a single Mg adatom at an A step (with a square microfacet) of Ag(111) was studied in transition-state theory on PBEsol with r2SCAN+rVV10's prefactor (remark: the same calculation in r2SCAN+rVV10 missed its lab check on barriers), where its ledge-diffusion hop rate per path along the step bottom at 25 °C equals 3.4e+08 s⁻¹, its ledge-diffusion hop rate per path along the step bottom at 100 °C equals 2.3e+09 s⁻¹, its ledge-diffusion hop rate per path along the step bottom at 250 °C equals 2e+10 s⁻¹ and its ledge-diffusion hop rate per path along the step bottom at 400 °C equals 6.6e+10 s⁻¹. a single Au adatom at a B step (with a triangular microfacet) of Hf(0001) was studied in transition-state theory on r2SCAN+rVV10 with PBEsol's prefactor (remark: this method missed its lab check on barriers; the slab's magnetism may be an artefact), where its ledge-diffusion hop rate per path along the step bottom at 25 °C equals 150000 s⁻¹, its ledge-diffusion hop rate per path along the step bottom at 100 °C equals 3.5e+06 s⁻¹, its ledge-diffusion hop rate per path along the step bottom at 250 °C equals 1.2e+08 s⁻¹ and its ledge-diffusion hop rate per path along the step bottom at 400 °C equals 8.8e+08 s⁻¹. Within transition-state theory on r2SCAN+rVV10, a single Rh adatom at a B step (with a triangular microfacet) of Ir(111) (remark: this method missed its lab check on barriers; the program warned about an electronic state) is found to have a ledge-diffusion hop rate per path along the step bottom at 25 °C of 0.44 s⁻¹, a ledge-diffusion hop rate per path along the step bottom at 100 °C of 140 s⁻¹, a ledge-diffusion hop rate per path along the step bottom at 250 °C of 98000 s⁻¹ and a ledge-diffusion hop rate per path along the step bottom at 400 °C of 3.7e+06 s⁻¹. Within transition-state theory on RPBE with r2SCAN+rVV10's prefactor, a single Sb adatom at a densely packed step edge of Al(100) (remark: the same calculation in r2SCAN+rVV10 missed its lab check on barriers) is found to have a ledge-diffusion hop rate per path along the step bottom at 25 °C of 1.5e+06 s⁻¹, a ledge-diffusion hop rate per path along the step bottom at 100 °C of 2.6e+07 s⁻¹, a ledge-diffusion hop rate per path along the step bottom at 250 °C of 6.7e+08 s⁻¹ and a ledge-diffusion hop rate per path along the step bottom at 400 °C of 4.1e+09 s⁻¹. a single Mg adatom at a densely packed step edge of Ta(110) was studied in transition-state theory on RPBE with PBEsol's prefactor (remark: the same calculation in r2SCAN+rVV10 missed its lab check on barriers), where its ledge-diffusion hop rate per path along the step bottom at 25 °C equals 1.2e+10 s⁻¹, its ledge-diffusion hop rate per path along the step bottom at 100 °C equals 3.4e+10 s⁻¹ and its ledge-diffusion hop rate per path along the step bottom at 250 °C equals 1.2e+11 s⁻¹. Within transition-state theory on RPBE with PBEsol's prefactor, a single Au adatom at an A step (with a square microfacet) of Rh(111) (remark: the same calculation in r2SCAN+rVV10 missed its lab check on barriers) is found to have a ledge-diffusion hop rate per path along the step bottom at 25 °C of 6e+06 s⁻¹, a ledge-diffusion hop rate per path along the step bottom at 100 °C of 8.1e+07 s⁻¹, a ledge-diffusion hop rate per path along the step bottom at 250 °C of 1.6e+09 s⁻¹ and a ledge-diffusion hop rate per path along the step bottom at 400 °C of 8.2e+09 s⁻¹. a single Ni adatom at a close-packed step of V(110) was studied in transition-state theory on PBEsol (remark: the same calculation in r2SCAN+rVV10 missed its lab check on barriers; the adatom is metastable, as it's lower once it enters or rearranges the surface), where its ledge-diffusion hop rate per path along the step bottom at 25 °C equals 2.4e+06 s⁻¹, its ledge-diffusion hop rate per path along the step bottom at 100 °C equals 3.9e+07 s⁻¹, its ledge-diffusion hop rate per path along the step bottom at 250 °C equals 9.4e+08 s⁻¹ and its ledge-diffusion hop rate per path along the step bottom at 400 °C equals 5.5e+09 s⁻¹. Within transition-state theory on r2SCAN+rVV10, a single Cu adatom at a square-microfacet (A-type) step on the Mg(0001) surface (remark: this method missed its lab check on barriers; the adatom is metastable, as it's lower once it enters or rearranges the surface) is found to have a ledge-diffusion hop rate per path along the step bottom at 25 °C of 1200 s⁻¹, a ledge-diffusion hop rate per path along the step bottom at 100 °C of 94000 s⁻¹, a ledge-diffusion hop rate per path along the step bottom at 250 °C of 1.4e+07 s⁻¹ and a ledge-diffusion hop rate per path along the step bottom at 400 °C of 2.3e+08 s⁻¹. a single Pt adatom at a B step (with a triangular microfacet) of Ru(0001) was studied in transition-state theory on r2SCAN+rVV10 with PBEsol's prefactor (remark: this method missed its lab check on barriers; the slab's magnetism may be an artefact), where its ledge-diffusion hop rate per path along the step bottom at 25 °C equals 1.6 s⁻¹, its ledge-diffusion hop rate per path along the step bottom at 100 °C equals 400 s⁻¹, its ledge-diffusion hop rate per path along the step bottom at 250 °C equals 210000 s⁻¹ and its ledge-diffusion hop rate per path along the step bottom at 400 °C equals 6.7e+06 s⁻¹. Within transition-state theory on r2SCAN+rVV10 with PBEsol's prefactor, a single Mg adatom at a B step (with a triangular microfacet) of Pt(111) (remark: this method missed its lab check on barriers; the slab's magnetism may be an artefact) is found to have a ledge-diffusion hop rate per path along the step bottom at 25 °C of 2.8e+08 s⁻¹, a ledge-diffusion hop rate per path along the step bottom at 100 °C of 1.7e+09 s⁻¹, a ledge-diffusion hop rate per path along the step bottom at 250 °C of 1.4e+10 s⁻¹ and a ledge-diffusion hop rate per path along the step bottom at 400 °C of 4.3e+10 s⁻¹. a single Sn adatom at a square-microfacet (A-type) step on the Pd(111) surface was studied in transition-state theory on RPBE with PBEsol's prefactor (remark: the same calculation in r2SCAN+rVV10 missed its lab check on barriers; the slab's magnetism may be an artefact), where its ledge-diffusion hop rate per path along the step bottom at 25 °C equals 2.4e+06 s⁻¹, its ledge-diffusion hop rate per path along the step bottom at 100 °C equals 4e+07 s⁻¹, its ledge-diffusion hop rate per path along the step bottom at 250 °C equals 9.9e+08 s⁻¹ and its ledge-diffusion hop rate per path along the step bottom at 400 °C equals 5.8e+09 s⁻¹. a single Ni atom adsorbed at the B step edge (triangular microfacet) of Zr(0001) was studied in transition-state theory on PBEsol (remark: the same calculation in r2SCAN+rVV10 missed its lab check on barriers; the adatom is metastable, as it's lower once it enters or rearranges the surface), where its ledge-diffusion hop rate per path along the step bottom at 25 °C equals 9.4e+10 s⁻¹. a single Zn adatom at a square-microfacet (A-type) step on the Cu(111) surface was studied in transition-state theory on PBEsol with r2SCAN+rVV10's prefactor (remark: the same calculation in r2SCAN+rVV10 missed its lab check on barriers), where its ledge-diffusion hop rate per path along the step bottom at 25 °C equals 7.2e+07 s⁻¹, its ledge-diffusion hop rate per path along the step bottom at 100 °C equals 6.3e+08 s⁻¹, its ledge-diffusion hop rate per path along the step bottom at 250 °C equals 7.5e+09 s⁻¹ and its ledge-diffusion hop rate per path along the step bottom at 400 °C equals 3e+10 s⁻¹. Within transition-state theory on r2SCAN+rVV10, a single Mg adatom at a square-microfacet (A-type) step on the Re(0001) surface (remark: this method missed its lab check on barriers) is found to have a ledge-diffusion hop rate per path along the step bottom at 25 °C of 1.2e+08 s⁻¹, a ledge-diffusion hop rate per path along the step bottom at 100 °C of 1e+09 s⁻¹, a ledge-diffusion hop rate per path along the step bottom at 250 °C of 1.1e+10 s⁻¹ and a ledge-diffusion hop rate per path along the step bottom at 400 °C of 4.4e+10 s⁻¹.